First-principles data

Calculations on a neutral O interstitial in Ir7Pt (space group Fm-3m) (32-atom cell) with HSE06 yield a DOS within ~0.4 eV of E$_{F}$ of 0.790 states/eV per atom.
Calculations on $\mathrm{Pd_{Ge}}$ in Fe13 Ge3 (space group Pm-3m) (1 in 6) with r2SCAN+rVV10 yield a DOS within ~0.4 eV of E$_{F}$ of 0.614 states/eV per atom, a spin polarisation in the vicinity of the Fermi level of -44.62 %, a cell spin magnetic moment of 69.14 μ_B and a largest on-site spin moment of 2.861 μ_B.
With r2SCAN, we obtain for neutral $\mathrm{Sb_{Bi}}$ in Ba1 Bi1 Sb1 Zn1 (space group C2/m) (32-atom cell) a DOS within ~0.4 eV of E$_{F}$ of 0.196 states/eV per atom.
With r2SCAN, we obtain for a neutral Si-on-Cu antisite in TbCuSi (space group P63/mmc) (24-atom cell) a DOS within ~0.4 eV of E$_{F}$ of 0.563 states/eV per atom, a spin polarisation in the vicinity of the Fermi level of -18.10 %, a cell spin magnetic moment of 49.26 μ_B and a largest on-site spin moment of 5.898 μ_B.
With r2SCAN+SOC, we obtain for Pb substituting for Sn in AgSn2 (space group I4/mmm) (1 in 18) a DOS within ~0.4 eV of E$_{F}$ of 0.370 states/eV per atom.
Calculations on C1 Mo2 Si2 Sr1 (space group P4/mmm) with r2SCAN yield a DOS within ~0.4 eV of E$_{F}$ of 0.424 states/eV per atom.
With GAM, we obtain for $\mathrm{Fe_{Al}}$ (site 2 of 7) in Al4 Mo1 (space group Cm) (1 in 24) a DOS within ~0.4 eV of E$_{F}$ of 0.403 states/eV per atom, a spin polarisation in the vicinity of the Fermi level of 4.54 %, a cell spin magnetic moment of 3.567 μ_B and a largest on-site spin moment of 3.040 μ_B.
With HSE06, we obtain for $\mathrm{Lu_{Sc}}$ in Al1 Mn3 Sc2 (space group R-3m) (1 in 8) a DOS within ~0.4 eV of E$_{F}$ of 0.535 states/eV per atom.
Calculations on neutral $\mathrm{Ag_{Pd}}$ (site 2 of 4) in Ag1 Pd9 Zn2 (space group P4/mmm) (48-atom cell) with PBEsol yield a DOS within ~0.4 eV of E$_{F}$ of 0.842 states/eV per atom.
With LDA, we obtain for a neutral O vacancy (site 3 of 3) in Pb2HfNbO6 (space group I4mm) (30-atom cell) a DOS within ~0.4 eV of E$_{F}$ of 0.350 states/eV per atom.
With PBEsol, we obtain for neutral $\mathrm{Va_{Cu}}$ (11-fold site) in Ag1 Cu5 P1 (space group P4/mmm) (28-atom cell) a DOS within ~0.4 eV of E$_{F}$ of 0.351 states/eV per atom.
With HSE06, we obtain for $\mathrm{P_{N}}$ (site 1 of 6) in Al3 As1 B4 N6 (space group R3m) (4.17% P) a DOS within ~0.4 eV of E$_{F}$ of 0.033 states/eV per atom.